compound, symmetry, system, theory, remark, result
Pd5SnSi, P4/mmm, structure optimized with r2SCAN, HSE06 + Boltzmann transport with a constant mean free path, the same calculation in r2SCAN missed its lab check, apparent carrier concentration from the magnitude of the mean Hall coefficient at 295 K 1.53 ×10²² cm⁻³; Hall mobility per nanometre of carrier mean free path (T = 295 K) 1.43 cm² V⁻¹ s⁻¹
clean Si(001)-2×1 at an in-plane strain of +1.5%, -, "reaction In (adatom) + Si (top layer) → In (top layer) + Si (adatom) (incorporation of an adatom), periodic surface cell, 2.44 nm²", r2SCAN+rVV10, not checked against measurements; includes a change in the dimers' buckling and spins, E_inc (negative = favorable) 0.29 eV
F on S's site in free-standing monolayer 1T-PtS2, -, -, rev-vdW-DF2, -, stable charge state at midgap Fermi level 0.00 e
"aniline adsorbed on bare α-quartz SiO2(0001), closed by siloxane bridges", -, molecularly adsorbed at 0.70 per nm², RPA@PBEsol//r2SCAN+rVV10, not checked against measurements, E_ad (negative values indicate attraction to the surface) -0.37 eV
two-atom system of uncharged H and Rb in free space, -, "lowest electronic state found, relative to the separated-atom limit", scalar-relativistic Hartree-Fock, not checked against measurements, two-body interaction energy at 2 Å separation -0.385 eV
third intermediate in the aqueous cleavage of the Si-O bond of Si(OH)F2-OSiH3 (a cluster model of SiO2) by HF2⁻, -, "2 further explicit waters, etchant at 1 mol/L, associative path; at this point: adduct", B3LYP-D4/C-PCM, -, Si-O bond distance (bond to the leaving group) 1.970 Å
gaseous AsOBr, -, name: bromooxoarsenic, B2GP-PLYP-D3(BJ)//ωB97X-D3(BJ), not checked against measurements, vertical ionization potential 10.85 eV; adiabatic IP 10.63 eV; EA_v 1.44 eV; adiabatic EA 1.78 eV; vertical detachment energy (VDE) of the anion 1.92 eV
InP(110) (clean surface), -, "reaction AsH3(g) → AsH2* + H* (dissociative adsorption; AsH2 goes to the In atom and H to the P atom) at two top atoms that surface each other across a trough (bare In and bare P), slab area 1.47 nm² per cell", r2SCAN+rVV10, this method missed its lab check on barriers, activation energy from the adsorbed state 0.29 eV; energy of the transition state with respect to the infinitely separated reactants -0.36 eV; E_a (reverse) 0.40 eV